Calculated properties

According to DFT-HSE06, the (Hᵢ–Cd_{Ga}) defect complex in GaN (global-minimum configuration found for each charge state) (remark: not checked against measurements) has a ΔE^f (q = 0, hydrostatic, ΔV/V_0 = -1.5%) of 209 meV, a ΔE^f (q = 0, hydrostatic, ΔV/V_0 = +1.5%) of -204 meV, a formation energy at -2% (001) biaxial strain relative to the unstrained crystal, q = 0 of 382 meV, a formation energy at +2% (001) biaxial strain relative to the unstrained crystal, q = 0 of -400 meV, a formation energy at -1% strain under [100] uniaxial stress relative to the unstrained crystal, charge state 0, energetically most favourable orientation of 52 meV and a formation energy at +1% strain under [100] uniaxial stress relative to the unstrained crystal, charge state 0, energetically most favourable orientation of -94 meV.